At the r²SCAN level, Ga_Si (5-fold site) in ThIrSi3 (I4mm) (under -2% of biaxial strain in the (001) plane (on the ordered crystal's own axes), 3.7% Ga) shows a DOS near EF (about ±0.4 eV) of 0.345 states/eV per atom.
According to GGA-PBEsol, CoNi4Ag3 (Cmmm) (remark: doubtful: the cell and its end members may not have kept one structure) has an energy of mixing ΔE_mix (reference states: Ni5Ag3 and Co5Ag3, both in space group Cmmm) of -9.721 meV per atom.
In the lab, SiO2 (amorphous) shows an electron mass of 0.5 m_e (film, tunnelling effective mass, thermally grown thin oxide, Fowler-Nordheim tunnelling). At the r²SCAN level, silicon dioxide (SiO2) (Ibam) shows an electron band mass of 0.50 m_0.
At the r2SCAN+rVV10 level, ordered Sr0.5Ca0.5Bi3 (P4/mmm) (remark: doubtful) shows a DOS near EF (about ±0.4 eV) of 0.518 states/eV per atom.